DFT results

fluorinated monoclinic HfO$_{2}$($\bar{1}$11) with a surface F density of 18.3 × 10¹⁴ cm⁻², surface Hf atom (bonded to 7 O and F; 5.5 Å below the adsorbate-free surface's top heavy atom) beside intact adsorbed NMe3, adsorbed at a surface density of 0.76 × 10¹⁴ per cm²
functional: PBEsol ΔSCF on r2SCAN+rVV10 geometries
remark: its lab check passed, but had no case like this; the surface is metastable, as it has a lower form; a bond of the surface opens; less sure for a transition metal in a compound
binding energy offset of the hafnium 4f7/2 photoemission peak from the substrate's own peak: 0.09 eV

dried amorphous SiO$_{2}$ surface with strained, exposed Si and a free OH density of 1.4 nm⁻², Hf atom (bonded to 2 H and 12 C) of intact adsorbed HfCp2Me2, adsorbed at a surface density of 0.69 × 10¹⁴ per cm²
functional: PBEsol ΔSCF on r2SCAN+rVV10 geometries
remark: not checked against measurements; one small patch, and a learned potential made the glass; the surface is metastable, as it has a lower form; partly dissociated, with a bond stretched by over 18%; at best metastable, as a reacted form is lower; less sure for a transition metal in a compound
core-level Hf 4f7/2 binding-energy shift (relative to Hf bonded to 12 C in gaseous HfCp2Me2): 1.80 eV